Simulation summary

With DFT (r2SCAN), we obtain for Al2YLa (Amm2) (remark: doubtful: two programs disagree under PBEsol) an average Al-site bond length (2 nearest neighbors) of 2.651 Å.